Calculated properties

According to r2SCAN, ordered Sn0.25Ge0.75 in No. 115 has a calculated E_gap of 0.00 eV.